First-principles data

diamond cubic Si (Fd-3m), interstitial Ca, charge +1, spin 1/2, about C3v symmetry, nucleus: Si with 4 Si at 2.35 to 2.36 Å, 4.56 Å from the atom with the most spin, mean of 3 alike by HSE06 (remark: probably depends on the cell's size; the isotropic part lacks core polarization) -> principal ²⁹Si hyperfine value (smallest in size) -33.1 MHz, principal ²⁹Si hyperfine value (middle in size) -33.4 MHz, principal ²⁹Si hyperfine value (largest in size) -33.6 MHz
4H-SiC, P–O defect pair (PSi–OC), 4H polytype, charge +2, spin 1/2, on the hexagonal site of C and the quasi-cubic site of Si, about Cs symmetry, nucleus: Si with 4 C at 1.87 to 1.92 Å, 3.09 Å from the atom with the most spin, mean of 2 alike by HSE06 (remark: the isotropic part lacks core polarization) -> principal ²⁹Si hyperfine value (smallest in size) -10.4 MHz, principal ²⁹Si hyperfine value (middle in size) -11.0 MHz, principal ²⁹Si hyperfine value (largest in size) -13.9 MHz